Simulation summary

We ran DFT-PBEsol on trigonal As3Se2S [P-3m1] (at 20 GPa) and found that its lattice parameter a is 3.939 Å, its c-axis lattice parameter is 7.273 Å, its mass density is 7.050 g/cm3, its mean nearest-neighbour distance is 2.563 Å, its minimum first-shell coordination distance d_min of S is 2.526 Å and its longest S bond length in the first coordination shell is 2.526 Å.
When KCs3BrICl2 [P4/mmm] is calculated with DFT-PBEsol, the lattice parameter a is 7.151 Å, the c-axis lattice parameter is 6.943 Å, the mass density is 3.347 g/cm3 and the mean nearest-neighbour distance is 3.471 Å.